compound  space group  system  theory  remark  result
HfS8TiZr2  Pm, No. 6  sheet, 1L  r2SCAN+rVV10  -  calculated band gap 0.97 eV
AsBr6Fr2Na  Fm-3m, No. 225  neutral vacant sodium site, 40-atom cell, chemical potentials of the pure elements  LDA  doubtful: it includes the strain energy of another functional's geometry  formation energy 3.60 eV
CsCuNa2S2  I4/mmm, No. 139  (100) slab, film thickness 4.9 Å  HSE  -  electron affinity 1.54 eV
B1 CdSe  -  tin dopant on a selenium site, site fraction 1/16  TM  doubtful: it includes the strain energy of another functional's geometry  substitution energy 2.77 eV